Crystal & Symmetry & Case & Theory & Remark & top zone-centre optical mode [cm⁻¹] \\
\hline
TiHf3S5Se3 & P3m1, No. 156 & - & r2SCAN+rVV10 & without LO-TO splitting & 334 \\
Tl2ZnF4 & I4/mmm, No. 139 & - & PBEsol & without LO-TO splitting & 396 \\
Heusler MnPd2In & - & under an applied pressure of 5 GPa & LDA & without LO-TO splitting & 208 \\
Sn2Ge5C & Cmm2 & +0.8% biaxial strain in the (100) plane & GFN1-xTB (tight binding) & without LO-TO splitting & 426 \\
TiRhCu & I4mm, No. 107 & - & MACE-MPA-0 (machine-learned potential) & without LO-TO splitting & 242 \\
half-Heusler NaCdAs & - & - & PBEsol & doubtful; without LO-TO splitting & 209 \\
HfFeNiSi2 & I-4m2, No. 119 & uniaxial strain ∥ [001]: -2.4% & HSE06 & without LO-TO splitting & 567 \\
Mn6AlGaN2 & Fm-3m & - & r2SCAN & without LO-TO splitting & 630 \\
ThCr2Si2-type SrCo2Si2 & I4/mmm & +0.5% biaxial strain in the (001) plane & HSE06 & without LO-TO splitting & 401 \\
Pd2Ga3 & P-3m1, No. 164 & - & r2SCAN & without LO-TO splitting & 218 \\
Ti2Sn & P63/mmc, No. 194 & - & PET-OMat-S (machine-learned potential) & without LO-TO splitting & 273 \\
Ni2CuIn & P4/mmm, No. 123 & - & HSE12s & without LO-TO splitting & 235 \\
BaIr2Cu & R3m & -3.6% biaxial strain in the (0001) plane & PET-OMat-S (machine-learned potential) & without LO-TO splitting & 237 \\
MgTi2Pd3 & P4/mmm & - & HSE06 & without LO-TO splitting & 267 \\
CsLaTl2I6 & R3, No. 146 & - & r2SCAN & without LO-TO splitting & 126 \\
La6As3P & Cm, No. 8 & uniaxial strain ∥ [100]: +1.5% & PBEsol & without LO-TO splitting & 252 \\